| Formula | Case | Functional | Remark | Adsorption energy (negative if bound) [eV] |
|---|---|---|---|---|
| W(CO)6 adsorbed on hydroxylated α-cristobalite SiO2(101) with 4.9 single Si–OH groups per nm² | adsorbed without dissociation, 0.61/nm² | r2SCAN+rVV10 | this method missed its lab check | -0.57 |